First-principles data

| crystal | space group | system | theory | remark | result |
|---|---|---|---|---|---|
| Ca<sub>3</sub>Mg<sub>2</sub>Au<sub>2</sub>P<sub>4</sub> | P-3m1, No. 164 | - | MACE-MPA-0+D3(BJ) (machine-learned potential) | - | lowest optical phonon at the zone centre (negative if imaginary) 52.98 cm⁻¹ |
| TiPt<sub>2</sub>Al | P4/mmm, No. 123 | -3% biaxial strain in the (001) plane, other dimensions held | HSE06 | - | lowest optical phonon at the zone centre (negative if imaginary) 88.43 cm⁻¹ |
| C<sub>11</sub>H<sub>7</sub>AuIN | P-1, No. 2 | at 4 GPa | r2SCAN+D3(BJ) | - | lowest optical phonon at the zone centre (negative if imaginary) 29.41 cm⁻¹ |
| Li<sub>2</sub>PbF<sub>6</sub> | P321, No. 150 | - | PBEsol | - | lowest optical phonon at the zone centre (negative if imaginary) 42.40 cm⁻¹; mean electronic relative permittivity 2.496; long-wavelength refractive index (mean over directions) 1.580; birefringence (extraordinary less ordinary index) -0.045 |
| CsMg4PAs2 | P4/mmm | - | HSE06 | - | lowest optical phonon at the zone centre (negative if imaginary) 37.53 cm⁻¹ |
| CmCl<sub>3</sub> | P6<sub>3</sub>/m, No. 176 | +1.2% shear strain between [11-20] and [1-100] | PBEsol | - | lowest optical phonon at the zone centre (negative if imaginary) 65.21 cm⁻¹ |
| Ir<sub>5</sub>Al<sub>7</sub> | P3m1, No. 156 | - | SevenNet-0 (machine-learned potential) | - | lowest optical phonon at the zone centre (negative if imaginary) 23.45 cm⁻¹ |
| HfAgSiAs | P4/nmm, No. 129 | - | MACE-MPA-0 (machine-learned potential) | - | lowest optical phonon at the zone centre (negative if imaginary) -43.17 cm⁻¹ |
| Zr6CSn | R-3 | - | SevenNet-0 (machine-learned potential) | - | lowest optical phonon at the zone centre (negative if imaginary) 76.56 cm⁻¹ |
| 4H-GeC | P6<sub>3</sub>mc, No. 186 | -4.5% uniaxial strain along [0001], other dimensions held | PBEsol | - | lowest optical phonon at the zone centre (negative if imaginary) 116.5 cm⁻¹; mean electronic relative permittivity 7.783; long-wavelength refractive index (mean over directions) 2.790; birefringence (extraordinary less ordinary index) -0.054 |
| Ir<sub>4</sub>HgGa<sub>3</sub> | P4/mmm, No. 123 | - | PET-MAD-S 1.6 (machine-learned potential) | - | lowest optical phonon at the zone centre (negative if imaginary) 65.31 cm⁻¹ |
| Y<sub>2</sub>Li<sub>2</sub>In | P4/mbm, No. 127 | - | PET-OMat-S (machine-learned potential) | - | lowest optical phonon at the zone centre (negative if imaginary) 51.44 cm⁻¹ |
| TiNbNi<sub>2</sub>Cu<sub>2</sub> | P-3m1, No. 164 | - | PET-OMat-S (machine-learned potential) | - | lowest optical phonon at the zone centre (negative if imaginary) 88.75 cm⁻¹ |
| Cd<sub>3</sub>Mg<sub>2</sub>Se<sub>4</sub>Te | R3m, No. 160 | - | PBEsol | - | lowest optical phonon at the zone centre (negative if imaginary) 23.00 cm⁻¹ |
| V<sub>3</sub>WSi<sub>2</sub>C<sub>6</sub> | P3m1, No. 156 | - | MACE-MPA-0 (machine-learned potential) | - | lowest optical phonon at the zone centre (negative if imaginary) 55.13 cm⁻¹ |
| FeAu<sub>2</sub>Ga | Fm-3m, No. 225 | - | PBEsol | not the ground state | lowest optical phonon at the zone centre (negative if imaginary) 92.46 cm⁻¹ |
| CaAl<sub>2</sub>Sb<sub>2</sub> | R-3m, No. 166 | - | PET-OMAD-S (machine-learned potential) | - | lowest optical phonon at the zone centre (negative if imaginary) 69.22 cm⁻¹ |
| Ba<sub>4</sub>Cu<sub>2</sub>S<sub>5</sub>O | C2/m, No. 12 | - | SevenNet-0 (machine-learned potential) | - | lowest optical phonon at the zone centre (negative if imaginary) -156.9 cm⁻¹ |
| Rh<sub>2</sub>Al<sub>2</sub>Si | P-3m1, No. 164 | - | MACE-MPA-0 (machine-learned potential) | - | lowest optical phonon at the zone centre (negative if imaginary) 158.4 cm⁻¹ |
| SrAg4 | I4/mmm | - | PET-MAD-S 1.6 (machine-learned potential) | - | lowest optical phonon at the zone centre (negative if imaginary) 70.70 cm⁻¹ |
| InAlTeSe<sub>2</sub> | Cm, No. 8 | - | r2SCAN+D3(BJ) | - | lowest optical phonon at the zone centre (negative if imaginary) 30.16 cm⁻¹ |
| Ca<sub>4</sub>P<sub>2</sub>ClI | R-3m, No. 166 | - | PET-OMat-S+D3(BJ) (machine-learned potential) | - | lowest optical phonon at the zone centre (negative if imaginary) 57.53 cm⁻¹ |
| Ta3PdIr2 | P4/mmm | - | HSE06 | - | lowest optical phonon at the zone centre (negative if imaginary) 64.68 cm⁻¹ |
| HfZr<sub>2</sub>PtAu<sub>2</sub>Al<sub>3</sub> | Amm2, No. 38 | - | SevenNet-0 (machine-learned potential) | - | lowest optical phonon at the zone centre (negative if imaginary) 58.76 cm⁻¹ |